B2GP-PLYP-D3(BJ)//ωB97X-D3(BJ) run on gas-phase dissociative electron attachment e⁻ + GaMeEt → GaEt + CH3⁻ (remark: not checked against measurements) finished: thermochemical reaction threshold ΔE(0 K) = 1.48 eV
transition-state theory on optB88-vdW//r2SCAN+rVV10 run on amorphous Si3N4 with 4.3 NH2 and 4.3 NH per nm², reaction [C2H3O2]* + MoCl5 → Cl* + [C2H3O2]MoCl4 at a full inhibitor layer of acetic acid (bound by AcOH + NH2* → C2H3O2* + NH3; 4.3 per nm²), less one molecule per cell,, 1.16 nm² cell, gas at 10 Pa (remark: not checked against measurements; its edge-sharing tetrahedra may be unusually reactive; its electronic state is in doubt; one patch of a glass that a learned potential made; the slab has a lower form; with estimated vibrations) finished: log10 of the site-normalised net rate (s⁻¹) at 250 °C, parallel reactions not considered = -9.5, log10 of the site-normalised net rate (s⁻¹) at 400 °C, parallel reactions not considered = -7.9, log10 of the site-normalised net rate (s⁻¹) at 550 °C, parallel reactions not considered = -6.8
RPBE run on Co (space group No. 194), FM finished: net magnetic moment μ = 1.7 μ_B/atom [measured: Co (close-packed): saturation moment per atom 1.7 μB]
HISS run on Ge, substitutional niobium dopant, N↑ − N↓ equivalent to 1 μB at q = 0 and 2 μB at q = -1 finished: mass-weighted atomic displacement between the relaxed 0 and -1 charge states = 1.02 amu^½ Å, ΔR_max between charge states 0 and -1 = 0.03 Å